Simulation summary

[DFT-LDA] lead(II) oxide (PbO) (Pmn2₁), freestanding sheet, 1 layer: CBM depth below vacuum = 2.76 eV